Computed values

monoclinic Li<sub>3</sub>Mg<sub>2</sub>PuO<sub>6</sub> (space group C2/m, #12) | DFT-r2SCAN | average volume per atom: 10.2 Å³/atom